Simulation summary

| compound | symmetry | theory | remark | mixing energy relative to K2PtTe2 and K2PtSe2 in the Immm structure [meV/atom] |
|---|---|---|---|---|
| K4Pt2TeSe3 | Cm | MS2 | doubtful: it includes the strain energy of another functional's geometry | 10.76 |